## YNiSiN (P4/nmm, #129)
HSE06 results
remark: doubtful: it includes the strain energy of another functional's geometry
formation energy from the elements: -1.19 eV/atom

## Nb3CN2 (Ima2, #46)
r²SCAN results
formation energy from the elements: -1.02 eV/atom

## SnGe3S4 (Pm, #6)
LDA results
remark: doubtful: it includes the strain energy of another functional's geometry
formation energy from the elements: -0.40 eV/atom

## ScCu2NiB (P4/mmm)
HSE06 results
formation energy from the elements: -0.16 eV/atom

## Rb2AuBr (P4/mmm, #123)
PBEsol results
formation energy from the elements: -0.96 eV/atom

## MgHgI2 (P6_3/mmc, #194)
vdW-DF3-opt2 results
formation energy from the elements: -0.97 eV/atom

## BaIrCl6 (R-3m, #166)
SCAN results
remark: doubtful: it includes the strain energy of another functional's geometry
formation energy from the elements: -1.45 eV/atom

## InAl3P2As2 (Cm, #8)
SOGGA results
remark: doubtful: it includes the strain energy of another functional's geometry
formation energy from the elements: -0.34 eV/atom

## In2PSb (I-42d)
PBEsol+D3(BJ) results
remark: doubtful: it includes the strain energy of another functional's geometry
formation energy from the elements: -0.05 eV/atom

## Rb2KNbO4 (I-42m, #121)
PBEsol results
formation energy from the elements: -2.17 eV/atom

## Al2Ga2S5Se (C2)
SevenNet-l3i5 (machine-learned potential) results
formation energy from the elements: -0.71 eV/atom

## Si3GeO8 (R-3, #148)
PBEsol results
formation energy from the elements: -2.21 eV/atom

## Sr2CaWO6 (C2/m)
PBEsol results
formation energy from the elements: -2.88 eV/atom

## YSc2Al3N6 (P-3m1, #164)
rMS-RPBEl results
formation energy from the elements: -1.27 eV/atom

## La2AuCu (Pm, #6)
LDA results
formation energy from the elements: -0.44 eV/atom

## In4Se3 (R-3m, #166)
PET-MAD-S 1.6 (machine-learned potential) results
formation energy from the elements: -0.49 eV/atom